Computed values

When SmCoC2 (space group #9) is calculated with DFT-r2SCAN, the mean Bader atomic volume of samarium is 16.2 Å^3, the mean Bader atomic volume of cobalt is 12.5 Å^3 and the mean Bader atomic volume of carbon is 10.6 Å^3. We ran DFT-HSE06 on NaLiFe2Cl8 (space group #119) and found that its largest absolute integrated magnetization in any Fe atomic sphere is 3.94 Bohr magnetons and its largest absolute integrated magnetization in any Cl atomic sphere is 0.14 Bohr magnetons. When K3LiPu2O9 (space group #164) is calculated with r2SCAN shifted to the HSE06 gap, the n(E ⊥ c) at 589 nm is 2.40 and the refractive index for 589 nm light polarised parallel to the c-axis is 2.46. We ran DFT-HSE06 on Ca4MgS5 (space group #71) and found that its theoretical lowest direct bandgap is 3.78 eV and its theoretical E_g^SOC is 3.51 eV. When Y2In5Sn (space group #55) is calculated with DFT-r2SCAN, the optical reflectivity R at 450 nm is 69 %, the optical reflectivity R at 550 nm is 71 %, the optical reflectivity R at 633 nm is 72 % and the optical reflectivity R at 650 nm is 71 %. When Pd8Au2In (space group #12) is calculated with DFT-r2SCAN, the (ρλ)_max (worst transport axis) is 15.1 ×10⁻¹⁶ Ω m². We ran DFT-r2SCAN on CaCr2As2 (space group #139) and found that its shear modulus of elasticity is 23.7 GPa, its elastic modulus (E) is 63.2 GPa, its Poisson's ratio (μ) is 0.33, its volumetric mass density is 5.03 g/cc, its bulk modulus under hydrostatic loading is 61.9 GPa and its elastic anisotropy (universal index) is 0.39. When ScZr2Al6 (space group #191) is calculated with DFT-r2SCAN, the heat of formation is -0.50 eV/atom. We ran r2SCAN + spin-orbit coupling on Rb2AgNbS4 (space group Fddd) and found that its energy separation of the spin-split valence bands is 0.00 meV, its valence-band linear Rashba/Dresselhaus spin-splitting coefficient is 0.00 eV Å, its spin-orbit-induced spin splitting in the conduction band is 0.00 meV and its conduction-band spin-splitting coefficient α is 0.00 eV Å. When Sc2Ni2Pt (space group P4/mbm) is calculated with DFT-r2SCAN, the Sc 3d PDOS per atom integrated over occupied states is 1.9, the occupied Sc 3d band center relative to the Fermi level is -2.55 eV, the Ni 3d PDOS per atom integrated over occupied states is 8.9, the occupied Ni 3d band center relative to the Fermi level is -2.07 eV, the Pt 5d PDOS per atom integrated over occupied states is 9.1 and the occupied Pt 5d band center relative to the Fermi level is -3.37 eV. When Y5Ru4Cu (space group #123) is calculated with DFT-r2SCAN, the Cu-site V_zz is -2.63 ×10²¹ V/m², the electric field gradient asymmetry η at the copper nucleus is 0.00, the magnitude of C_Q(Cu) is 14.0 MHz and the highest Cu NQR frequency is 6.99 MHz. When Ba2CeThP4 (space group P2/m) is calculated with r2SCAN+rVV10, the mean Bader atomic volume of barium is 27.9 Å^3, the mean Bader atomic volume of cerium is 20.5 Å^3, the mean Bader atomic volume of thorium is 22.9 Å^3 and the mean Bader atomic volume of phosphorus is 33.7 Å^3. When La2Mg4PdAu (space group #38) is calculated with DFT-r2SCAN, the Pd-site V_zz is 13.9 ×10²¹ V/m², the electric field gradient asymmetry η at the palladium nucleus is 0.41, the magnitude of C_Q(Pd) is 222 MHz and the highest Pd NQR frequency is 64.7 MHz. We ran DFT-r2SCAN on HfTi2C (space group #65) and found that its C11 is 301 GPa, its C12 is 99.7 GPa, its C13 is 67.5 GPa, its C22 is 238 GPa, its C23 is 44.3 GPa and its C33 is 306 GPa. We ran r2SCAN+rVV10 on KYbBi (space group #129) and found that its in-plane (ab) electron effective mass is 0.61 m_0 and its electron effective mass along c is 0.59 m_0. We ran r2SCAN+rVV10 on Ba2TeI (space group R-3m) and found that its heat of formation is -1.88 eV/atom. We ran DFT-r2SCAN on RhRuNbO6 (space group P-31c) and found that its Rh-site V_zz is -2.97 ×10²¹ V/m², its electric field gradient asymmetry η at the rhodium nucleus is 0.00, its Ru-site V_zz is 6.70 ×10²¹ V/m², its electric field gradient asymmetry η at the ruthenium nucleus is 0.00, its magnitude of C_Q(Ru) is 74.5 MHz and its highest Ru NQR frequency is 22.4 MHz. We ran DFT-r2SCAN on CaAuGa (space group Pnma) and found that its theoretical E_g^SOC is 0.00 eV. We ran r2SCAN+rVV10 on Sr3Ag2Bi4 (space group #12) and found that its volume is 31.1 Å³ per atom. When Co2(PO4)(OH) (space group #58) is calculated with r2SCAN+U shifted to the HSE06 gap, the RI (long-wavelength limit) is 1.69, the ε_inf is 2.86, the refractive index at 589 nm is 1.71, the long-wavelength birefringence is 0.012, the birefringence Δn at 589 nm is 0.014 and the Abbe no. is 49. We ran DFT-r2SCAN on Cu2(OH)3Cl (space group #12) and found that its bandgap pressure coefficient α_P is 2.5 meV/GPa, its theoretical volume deformation potential of the band gap a_V is -0.18 eV, its theoretical direct band gap deformation potential ∂E_g,dir/∂ln V is 1.03 eV, its d ln μ/d ln V of the magnetic moment μ is -0.03 and its bulk modulus under hydrostatic loading is 72.3 GPa. We ran DFT-r2SCAN on V2Pt9Ag (space group #123) and found that its mean Bader atomic volume of vanadium is 9.0 Å^3, its mean Bader atomic volume of platinum is 16.5 Å^3 and its mean Bader atomic volume of silver is 13.7 Å^3. When sodalite-type Li4Be3(AsO4)3Cl is calculated with DFT-r2SCAN, the Cl 3p PDOS per atom integrated over occupied states is 5.7 and the normalized first moment of the occupied Cl 3p projected density of states about the VBM is -0.17 eV. We ran r2SCAN shifted to the HSE06 gap on YTa7O19 (space group #188) and found that its n(E ⊥ c) at 589 nm is 2.18 and its refractive index for 589 nm light polarised parallel to the c-axis is 2.25.